Q: What does r²SCAN+rVV10 give for the reaction Mo(NtBu)2(NMe2)2 → Mo(NtBu)2(NMe2)* + NMe2* (Mo(NtBu)2(NMe2)2 = bis(tert-butylimido)bis(dimethylamido)molybdenum) at a full inhibitor layer of butanal (bound by butanal → C4H7O* + ½ H2; 5.6 per nm²), less one molecule per cell, on bare TiN(100) (1.78 nm² cell) (remark: an unconfirmed saddle)?
A: The Bader net atomic charge of the reacting Ti at the saddle point is 1.97 e, the Bader net atomic charge of the reacting Mo at the saddle point is 2.13 e and the Bader net atomic charge of the reacting N at the saddle point is -1.15 e.

Q: What does r²SCAN+rVV10 give for the reaction OH* + aniline → NHPh* + H2O on amorphous TiO2 with 4.1 OH per nm² (1.46 nm² cell) (remark: one patch of a glass that a learned potential made)?
A: The Bader net atomic charge of the reacting Ti at the saddle point is 2.35 e, the Bader net atomic charge of the reacting O at the saddle point is -1.20 e, the Bader net atomic charge of the reacting N at the saddle point is -1.28 e and the Bader net atomic charge of the reacting H at the saddle point is 0.57 e.

Q: What does r²SCAN+rVV10 give for the reaction Hf(NMe2)4 → C8H23HfN4* + H* (by C-H scission; Hf(NMe2)4 = tetrakis(dimethylamido)hafnium) at a full inhibitor layer of butylphosphonic acid (bound by BuPO3H2 → PC4H10O3* + H*; 3.8 per nm²) on bare C54-TiSi2(001) (1.57 nm² cell) (remark: an unconfirmed saddle; the slab has a lower form)?
A: The Bader net atomic charge of the reacting Ti at the saddle point is 1.46 e, the Bader net atomic charge of the reacting Si at the saddle point is -0.55 e, the Bader net atomic charge of the reacting C at the saddle point is 0.61 e and the Bader net atomic charge of the reacting H at the saddle point is -0.37 e.